Simulation summary

Calculations on the (31-42) face of rhombohedral Zn₃Cd₁₂LaNTe₁₅ (R3m) with r²SCAN yield a surface energy of 0.41 J/m².